Task: estimate the rev-vdW-DF2 result for solid CuTi2(OiPr)9Cl (molecular crystal in the P-1 structure, primitive cell of 2 formula units).
Answer: mean Cu-Cl bond length 2.197 Å, mean Ti-O bond length 1.992 Å, mean Cu-O bond length 2.111 Å, mean bridged Cu-Ti distance 2.986 Å, mean bridged Ti-Ti distance 3.060 Å and shortest intermolecular C-H contact 2.80 Å